First-principles data

fcc Pu by r2SCAN meta-GGA => interband ε2 (0.5 eV) 80, interband ε2 (0.75 eV) 78, interband ε2 (1 eV) 112, interband ε2 (1.25 eV) 63, interband ε2 (1.5 eV) 46, interband ε2 (2 eV) 36